At the r²SCAN+rVV10 level, a C atom (bonded to 3 H and Si; one of 3 alike) of intact adsorbed SiHMe3 on hydroxylated m-ZrO₂(1̄11) at a bridging OH coverage of 4.5 nm⁻² (coverage 0.75 per nm²) shows a d(C–H) of 1.09 Å, a d(C–Si) of 1.86 Å and a height h above the top non-H atom of the adsorbate-free slab of 2.9 Å.

At the r²SCAN+rVV10 level, a C atom (in CH3ClSi; bonded to 3 H and Si) of reacted SiMeCl3 (split into CH3ClSi (on O and Ru) and 2 × Cl (on Ru)) on 0.25 ML O(hcp)/Ru(0001)-(2×2) (coverage 0.99 per nm²) (remark: other products may be lower) shows a d(C–H) of 1.09 Å, a d(C–Si) of 1.85 Å and a height h above the top non-H atom of the adsorbate-free slab of 2.5 Å.

At the r²SCAN+rVV10 level, a C atom (in C12H21O5Ti; bonded to 3 H and C; C-C 1.51 Å; one of 4 alike) of the adsorbed product of the step O-Ti(C5Me5)(OMe)2* + O3 → O-Ti(OMe)2(C5Me5O3)* (earlier: Ti(C5Me5)(OMe)3 binds at O-H and loses OMe as MeOH) on (101)-oriented α-cristobalite SiO₂ with a single-silanol surface concentration of 4.9 × 10¹⁴ cm⁻² (coverage 0.61 per nm²) (remark: the product may have lower forms) shows a d(C–H) of 1.09 Å and a height h above the top non-H atom of the adsorbate-free slab of 1.3 Å.